Q: What does r2SCAN give for the 12 In atoms in amorphous In-Ga-Zn oxide (In:Ga:Zn = 1:4:1) (defect-free, quenched sample 3) (remark: not checked against measurements; a learned potential made the glass)?
A: The initial-state σ(ΔE_B) of In 1s across atoms is 0.25 eV, the most negative In 1s core-level binding-energy shift from the average (initial-state approximation) is -0.44 eV and the largest positive deviation of the initial-state In 1s core-electron binding energy (CEBE) from its mean over the atoms is 0.37 eV.